Task: estimate the r2SCAN result for Hf5ZnSb3 (P6_3/mcm, #193).
Answer: quadrupole coupling size (Sb) 51.2 MHz and highest NQR line (Sb) 14.6 MHz